Simulation summary

Task: estimate the MS-B86bl result for tetragonal BiAg2GaS4 in No. 82.
Answer: volume per atom 25.2 Å^3/atom

Q: What does r2SCAN+SOC give for rhombohedral Ba2Mg3In in No. 166?
A: The volume per atom is 32.7 Å^3/atom.